Computed values

HSE06 on r²SCAN+rVV10 geometries gives w-Al$_{0.75}$Sc$_{0.25}$N:Y with Y at 8.33% of cation sites (+1% biaxially strained (0001) film, disorder represented by a single Al$_{32}$Sc$_{12}$Y$_4$N$_{48}$ SQS, concerted polarization flip through the flat-layered hexagonal structure) (remark: not checked against measurements) a ΔE$_{sw}$ (switching barrier) of 210.6 meV per formula unit.